[AM05] AgAlSe2 (Amm2) (remark: doubtful: it includes the strain energy of another functional's geometry): formation energy per atom = -0.39 eV per atom
[optPBE-vdW] PbS3Sn2 (P-3m1), uniaxial strain ∥ [1-100]: -1.5%: mean atomic volume = 26.0 Å3/atom
[Hartree-Fock] CaNbO6V (P-1), ordering with P-1 symmetry, 33% of pairs unlike (remark: doubtful: it includes the strain energy of another functional's geometry): energy difference ΔE with respect to the Cm ordered configuration = -20.23 meV/atom
[r2SCAN meta-GGA] Ba3Nb2O9Ti (P-3m1): unit-cell edge length a = 5.752 Å, lattice parameter c = 7.047 Å, mass per unit volume = 6.495 g/cc, mean nearest-neighbour (NN) spacing = 2.197 Å, smallest first-neighbour distance of oxygen = 2.021 Å, largest O–ligand distance in the first coordination shell = 2.053 Å
[r2SCAN meta-GGA] As8Ge5Zr (I-4): mean atomic volume = 22.4 Å3/atom
[r2SCAN+rVV10] Ca3CoC4 (C2/m): formation energy per atom = -0.19 eV per atom
[HSE06 hybrid DFT] cubic double perovskite Ba2BiO6Ta, under 5 GPa pressure: mean atomic volume = 15.3 Å3/atom
[HSE06 hybrid DFT] HfO6Pb2Sn (P4/mmm): calculated minimum direct energy gap = 3.653 eV, median photon energy hν for optical transitions = 7.424 eV
[r2SCAN meta-GGA] C2PbSiTi4 (P-6m2): formation energy per atom = -0.79 eV per atom
[DFT (PBEsol)] YPd5Al2 (I4/mmm), at 15 GPa: mean atomic volume = 14.2 Å3/atom
[SevenNet-l3i5 (machine-learned potential)] CrPd3Rh5 (Imm2) (remark: without LO-TO splitting): maximum zone-center phonon frequency (no LO-TO splitting) = 212 cm-1
[r2SCAN meta-GGA] Al2Co3Ir2Pt (Pmmm), +0.5% equibiaxial strain in (001): DOS near EF (about ±0.2 eV) = 0.473 states/eV per atom, DOS spin polarization near EF = -41.54 %, largest on-site spin moment = 1.970 μB, strain-induced change in total energy = 0.508 meV/atom, direction-averaged in-plane stress σip (positive for tension) = 1.300 GPa
[r2SCAN meta-GGA] CN4Nb5 (R-3m), under 20 GPa pressure: DOS near EF (about ±0.2 eV) = 0.386 states/eV per atom
[PET-OMat-S (machine-learned potential)] CsIO3 (R3m), -2.4% equibiaxial strain in (0001), other strain components zero: strain-induced change in total energy = 4.224 meV/atom, direction-averaged in-plane stress σip (positive for tension) = -1.377 GPa
[TM] Br2Cl2Cs2F2Si (Fmmm): calculated band gap = 4.01 eV
[r2SCAN meta-GGA] CoIrMnSn (F-43m) (remark: doubtful: it includes the strain energy of another functional's geometry): formation energy per atom = -0.28 eV per atom
[r2SCAN meta-GGA] B4Rh2Ta (Immm), in the TaCo2B4 lattice: θD^el = 748.1 K
[DFT (PBEsol)] CoInSc3 (P63/mmc): mean atomic volume = 20.3 Å3/atom
[DFT (PBEsol)] ScNi2 (Fd-3m), at 2.5 GPa: DOS near EF (about ±0.2 eV) = 0.697 states/eV per atom
[HSE06 hybrid DFT] Al5Co4Ta (P4/mmm), +1% equibiaxial strain in (001): DOS near EF (about ±0.2 eV) = 0.282 states/eV per atom, strain-induced change in total energy = 2.660 meV/atom, direction-averaged in-plane stress σip (positive for tension) = 3.555 GPa
[MACE-MPA-0 (machine-learned potential)] Ge5Se7 (C2/m) (remark: doubtful: it relaxed to a cell whose proportions differ from the given one's by over 8%): formation energy per atom = -0.18 eV per atom
[HSE06 hybrid DFT] CNRb (Pmmn), in the KCN lattice: calculated minimum direct energy gap = 6.969 eV
[TPSS] Al8As4GaInP6 (Pm): direction-averaged hole mass mh (harmonic mean) = 0.301 m0, median photon energy hν for optical transitions = 4.691 eV
[DD-r2SCANH] C4H4FN3O (P21/c), under 4 GPa pressure: calculated band gap = 5.71 eV
[vdW-DF-cx] Ga2BPAs2 (Imm2), +3% biaxial strain in the (001) plane, other dimensions held: average electron effective mass = 0.29 m0
[DFT (PBEsol)] Ca2GaIr4Si3 (P-4m2): min. optical phonon freq. at Γ (imag. as negative) = 60.59 cm-1
[WC] Li3N (Pm-3m): incompressibility = 41 GPa
[MACE-MPA-0 (machine-learned potential)] C3N2Zr6 (C2/m): incompressibility = 200 GPa
[rMS-RPBEl] Au3Co2Ti3 (P-62m), under 4 GPa pressure: DOS near EF (about ±0.2 eV) = 0.693 states/eV per atom
[MACE-MPA-0 (machine-learned potential)] Pt2ScZn2 (P4/mmm): min. optical phonon freq. at Γ (imag. as negative) = 65.66 cm-1
[PET-OMat-S (machine-learned potential)] Ni4Pt3Sn (C2/m): mean atomic volume = 13.8 Å3/atom
[DFT (PBEsol)] BiF5Ni (C2/c), up-down-up-down spin configuration: mean nearest-neighbour (NN) spacing = 2.015 Å